NaPbSb [F-43m, #216] by PBEsol → volume per atom 33.6 Å^3/atom
BaRuF6 [R-3m] by LDA+SOC → maximum local spin moment 1.479 μB, max. abs. orbital moment on a single atom 0.253 μB